Q: What does r2SCAN+D3(BJ) give for a Se-for-Te substitution (SeTe) (next to 1 Sn, 1 Ti and 1 Zr) in Zr2TiSnTe8 (space group P2/m) (1 out of 16)?
A: The substitution energy E_sub is -0.6 eV.

Q: What does HSE give for a Ti-for-Nb substitution (TiNb) in NbW5Mo2 (space group I4/mmm) (1 out of 4)?
A: The substitution energy E_sub is -0.2 eV.

Task: estimate the GGA-PBEsol result for a Sn-for-In substitution (SnIn) (site 4 of 4) in In7As5Sb2 (space group I-4m2) (1 out of 14).
Answer: substitution energy E_sub 0.7 eV

Q: What does OFR2 give for a Ge-for-Si substitution (GeSi) in WSi (space group P4/nmm) (1 out of 16) (remark: doubtful: it includes the strain energy of another functional's geometry)?
A: The substitution energy E_sub is 0.7 eV.

Task: estimate the LDA result for a Zn-for-Cu substitution (ZnCu) in KNa2Cu3P2 (space group R-3m) (1 out of 12) (remark: doubtful: it includes the strain energy of another functional's geometry).
Answer: substitution energy E_sub 0.4 eV

Q: What does r²SCAN give for a Br-for-S substitution (BrS) (site 1 of 5) in 15R-zinc sulphide (1 out of 15)?
A: The substitution energy E_sub is 2.5 eV.

Task: estimate the GGA-PBEsol result for a Sc-for-Al substitution (ScAl) (3-fold site) in Ga2Al2N3P (space group R3m) (1 out of 8).
Answer: substitution energy E_sub -0.8 eV

Q: What does r²SCAN give for a Pt-for-Ge substitution (PtGe) (site 2 of 2) in germanium(IV) sulfide (space group Fdd2) (1 out of 12)?
A: The substitution energy E_sub is 2.4 eV.

Task: estimate the PET-MAD-S 1.6 (machine-learned potential) result for Cu substituting for Ta in Ta3Sn (space group Pm-3n) (1 in 24).
Answer: substitution energy E_sub 1.2 eV

Task: estimate the r²SCAN result for Hf substituting for Lu in Sr2LuBiO6 (space group P21/c) (1 in 4) (remark: doubtful).
Answer: substitution energy E_sub -0.4 eV

Q: What does r²SCAN give for In substituting for Bi in Sc4BiTe3 (space group I4/mmm) (1 in 4)?
A: The substitution energy E_sub is 0.6 eV.

Q: What does HSE give for a Zn-for-Pd substitution (ZnPd) (next to 6 Ag, 4 Pd and 2 Sn) in Pd3Ag2Sn (space group P2/m) (1 out of 12)?
A: The substitution energy E_sub is 0.7 eV.

Task: estimate the r2SCAN+SOC result for an I-for-Te substitution (ITe) in MgPd5Te (space group P4/mmm) (1 out of 4) (remark: doubtful: it includes the strain energy of another functional's geometry).
Answer: substitution energy E_sub 1.4 eV

Task: estimate the r2SCAN+SOC result for Cd substituting for Zn in ZnAl (space group P4/mmm) (1 in 16) (remark: doubtful: it includes the strain energy of another functional's geometry).
Answer: substitution energy E_sub 0.5 eV

Q: What does MACE-MPA-0 (machine-learned potential) give for a Zr-for-Nb substitution (ZrNb) (site 2 of 2) in Hf2Nb3C5 (space group C2/m) (1 out of 9)?
A: The substitution energy E_sub is -0.7 eV.

Task: estimate the GGA-PBEsol result for a Sn-for-In substitution (SnIn) (site 2 of 3) in In3P2As (space group P-4m2) (1 out of 24).
Answer: substitution energy E_sub 0.8 eV